Computed values

the gas-phase dissociation Se(OH)(OtBu) → Se(OH) + OtBu was studied in PBE0-D3(BJ)//ωB97X-D3(BJ) (remark: not checked against measurements), where its bond strength (BDE, 0 K) equals 2.40 eV.

cubic ZnS (F-43m) with I on 3.12% of the S sites (8.0×10²⁰ cm⁻³) (periodic array of neutral dopants, at the undoped r2SCAN lattice, no spin-orbit coupling) was studied in LAK on r2SCAN geometries (remark: not checked against measurements), where its penetration of the Fermi level into the rigid conduction band of the undoped host filled with as many electrons equals 0.923 eV and its rigid-band density of states at the Fermi level of the undoped host at the same electron concentration equals 3.3e+21 per eV per cm³.

A Si atom (bonded to 4 O) of intact adsorbed Si(OEt)4 on dehydrated a-SiO<sub>2</sub> surface carrying free OH groups (1.4 per nm²) alongside strained, exposed Si atoms (coverage 0.69 per nm²) was studied in HSE06 ΔSCF on r2SCAN+rVV10 geometries (remark: its lab check passed, but had no case like this; one small patch, and a learned potential made the glass; the surface is metastable, as it has a lower form; at best metastable, as a reacted form is lower), where its E<sub>B</sub>(Si 2p3/2) (adsorbate-free surface E<sub>vac</sub> = 0, calibrated to one experimental line) equals 109.08 eV and its Si 2p3/2 binding energy shift relative to the substrate peak equals 0.22 eV.

Within rev-vdW-DF2, the dissociation of adsorbed CH<sub>2</sub>OH into adsorbed CHOH and H on Mo/Si-terminated tetragonal MoSi<sub>2</sub>(110) is found to have a transition-state C–H bond length for the bond being broken of 1.79 Å, a ν‡ (magnitude of the imaginary frequency, fixed slab) of 573 1/cm, a net atomic Bader charges summed over the adsorbate in the transition state of -0.38 e and a zero-point energy correction to the forward activation energy of -0.17 eV.